Within one-shot HSE06 on r²SCAN+rVV10 orbitals and geometries, a slab model of the monoclinic Hf0.5Zr0.5O2 (111) surface (P21/c, free-standing, 5 cation layers) (hafnium planes alternating with zirconium planes, each surface having 4 oxygen atom(s) per 49 Å² cell replaced with 2 fluorine atoms apiece) (remark: not checked against measurements; the k-mesh can miss a band edge) is found to have an electron affinity (from the bulk band edge, mean of both faces) of 5.13 eV.

Within BEEF-vdW on rescaled rev-vdW-DF2 geometries, subsurface interstitial H under the Al-terminated Al3Ti(110) surface (the most weakly bound atom of an adsorbed layer of 10.0 H atoms/nm² (7 per cell), with the others left on the surface, most stable site 2.15 to 5 Å deep) (remark: the same calculation in rev-vdW-DF2 missed its lab check on pure metals) is found to have an energy relative to H on the surface of 0.41 eV.